Computed values

otherwise Cl-covered Ge(001) with a (2×1) reconstruction, reaction SbH3(g) → SbH2* + H* (dissociative adsorption) at the two atoms of one dimer (bare Ge and bare Ge), 2.56 nm² cell / r2SCAN+rVV10 (remark: not checked against measurements) / pre-reaction adsorption energy, negative when bound: -1.29 eV / E_rxn (product vs. separated reactants): -2.19 eV
bare (110)-oriented In0.5Ga0.5As substrate, etch step *Ga + *AsH2 + HF(g) → *Ga-F + AsH3(g) (HF turning AsH2 into AsH3, with its F going to Ga; once the site has reacted with 2 HF), 1.46 nm² cell / HSE06-D3(BJ)//r2SCAN+rVV10 (remark: not checked against measurements; the alloy is an ordered stand-in) / initial-state adsorption energy E_ad (negative for binding): -0.52 eV / energy of the separated products relative to the separated reactants: 1.02 eV / ΔE_rxn from isolated reactants to adsorbed products (before desorption): -0.01 eV
α-quartz SiO2(10-10) with 7.6 vicinal silanols per nm², etch step (*O)3Si(OH) + HF(g) → (*O)2SiF(OH) + *OH (HF breaking the Si-O back bond, with a neighbouring group of the surface as the proton's relay), 1.31 nm² cell / rev-vdW-DF2//r2SCAN+rVV10 (remark: not checked against measurements) / initial-state adsorption energy E_ad (negative for binding): -0.63 eV / energy of reaction (infinitely separated reactants to product): -0.08 eV / ΔE_rxn (separated reactants → product, best site found): -0.36 eV
NH2/NH-terminated β-Si3N4(0001) (6.0 NH2/nm², 6.0 NH/nm²), etch step (*N)SiF3 + CHF3(g) → *N(CHF2) + SiF4(g) (CHF3 breaking the last Si-N back bond; once the site has reacted with 2 HF), 1.50 nm² cell / HSE06-D3(BJ)//r2SCAN+rVV10 (remark: not checked against measurements) / initial-state adsorption energy E_ad (negative for binding): -0.33 eV / energy of the separated products relative to the separated reactants: -0.25 eV / net energy change from separated reactants to separated products at the best site located: -0.46 eV / ΔE_rxn from isolated reactants to adsorbed products (before desorption): -0.61 eV
otherwise H-covered Ge(001) with a (2×1) reconstruction, reaction SiH3Cl(g) → SiH2Cl* + H* (dissociative adsorption; SiH2Cl goes to the Ge atom and H to the Sn atom) at the two atoms of one dimer (bare Ge and bare Sn), 2.56 nm² cell / HSE06-D3(BJ)//r2SCAN+rVV10 with a ωB97M-V cluster correction (remark: not checked against measurements) / pre-reaction adsorption energy, negative when bound: -0.60 eV / E_rxn (product vs. separated reactants): -1.52 eV
pristine GaP(110), reaction H2O(g) → OH* + H* (dissociative adsorption; OH goes to the Ga atom and H to the P atom) at two bonded surface atoms (bare Ga and bare P), 1.25 nm² cell / HSE06-D3(BJ)//r2SCAN+rVV10 (remark: not checked against measurements) / reactant E_ad (negative for exothermic adsorption): -1.04 eV / energy change on forming the product from the separated reactants: -0.73 eV
surface-fluorinated bixbyite In2O3(111) (F coverage: 3.4 atoms/nm²), ligand transfer F* + AlH(CH3)2 → H* + AlF(CH3)2, which hands H to a top In atom (originally bonded to 3 O and 3 F), 1.78 nm² cell / HSE06-D3(BJ)//r2SCAN+rVV10 (remark: not checked against measurements; the reagent may bind far more strongly at the surface's O) / binding energy of the reactant on the surface before reaction (negative if bound): -2.57 eV
clean Si(111) 2×2 surface with Si adatoms, reaction Al(CH3)3(g) → Al(CH3)2* + CH3* (dissociative adsorption; Al(CH3)2 goes to the Si rest atom and CH3 to the Si adatom) at an adatom and the nearest rest atom (bare Si and bare Si), 1.54 nm² cell / rev-vdW-DF2//r2SCAN+rVV10 (remark: not checked against measurements) / pre-reaction adsorption energy, negative when bound: -1.07 eV / E_rxn (product vs. separated reactants): -2.10 eV
HfF4 (amorphous), ligand transfer F* + SiBr4 → Br* + SiFBr3, which hands Br to a top Hf atom (originally bonded to 6 F), 1.39 nm² cell / r2SCAN+rVV10 (remark: not checked against measurements; one site of one small amorphous model) / binding energy of the reactant on the surface before reaction (negative if bound): -0.68 eV / net reaction energy including product desorption, relative to the separated reactants: -0.38 eV / energy of reaction from the isolated reactants to the adsorbed products, without desorption: -0.84 eV / product desorption energy: 0.46 eV
GaN(000-1):H, reaction SiH2Cl2(g) + H* → SiH2Cl* + HCl(g) (exchange with a surface group; the molecule's Cl atom bonds to the surface group's H atom, and the rest of the molecule stays on the surface) at a surface N atom, H on three top atoms in four, 1.05 nm² cell / rev-vdW-DF2//r2SCAN+rVV10 (remark: not checked against measurements) / pre-reaction adsorption energy, negative when bound: -1.53 eV / overall reaction energy, from separated reactants to separated products: 0.29 eV
F-covered amorphous Al2O3 (7.2 F atoms/nm²), ligand transfer F* + AlCl2(CH3) → Cl* + AlFCl(CH3), which hands Cl to a top Al atom (originally bonded to 2 O and 2 F), 1.11 nm² cell / RPBE//r2SCAN+rVV10 (remark: not checked against measurements; one patch of a glass that a learned potential made; the surface is metastable, as it has a lower form) / binding energy of the reactant on the surface before reaction (negative if bound): -0.87 eV / net reaction energy including product desorption, relative to the separated reactants: 0.06 eV / energy of reaction from the isolated reactants to the adsorbed products, without desorption: -0.43 eV / product desorption energy: 0.49 eV
bare GaAs(110) facet, reaction SiH3(NiPr2) → SiH3* + NiPr2* (dissociative adsorption), 1.35 nm² cell / RPBE//r2SCAN+rVV10 (remark: not checked against measurements) / pre-reaction adsorption energy, negative when bound: 0.10 eV / E_rxn (product vs. separated reactants): 1.07 eV / reaction energy ΔE, separated reactants → product, at the most favorable site found: 1.06 eV